Calculated properties

Formula  Space group  System  Method  Remark  Result
one Ta atom on free-standing monolayer 1H-MoS2 with O in place of both S atoms of one column  -  where it lands, in a periodic sheet of 81 atoms  HSE06+rVV10 on r2SCAN+rVV10 geometries  -  ε<sub>HOMO</sub> relative to E<sub>vac</sub> on the atom's side -4.85 eV; lowest unoccupied level relative to vacuum on the atom side -4.11 eV
InGaZnO4  P2/m  interstitial In, Ga and Zn ordered in rows, charge +3, on the In site with 6 O at 2.17 to 2.23 Å, atom: In with 5 O at 2.03 to 2.20 Å and 1 Zn at 2.90 Å, part of the defect  HSE06 ΔSCF on r2SCAN geometries  such values missed their lab check, which had only other elements  In 3d core-level binding energy shift relative to the average over In sites in the perfect crystal 1.32 eV